Computed values

Experimentally, unstrained CuCl (F-43m) has a hole mass of 1.8 m_e (from exciton reduced and total masses, exciton spectroscopy). When wurtzite CuCl in P6_3mc, hexagonal (under uniaxial strain of +1.6% in the [1-100] direction) is calculated with GFN1-xTB (tight binding), the directionally averaged hole effective mass (harmonic mean) is 2.695 m_e, the elastic strain energy is 0.597 meV per atom and the uniaxial stress (tension positive) is 0.591 GPa.
When ordered Zn0.5Cd0.5Te in P3m1, trigonal (-2.25% strain along the [11-20] axis, no transverse cell relaxation) is calculated with GGA-PBE, the directionally averaged hole effective mass (harmonic mean) is 0.226 m_e, the elastic strain energy is 3.570 meV per atom and the uniaxial stress (tension positive) is -1.413 GPa.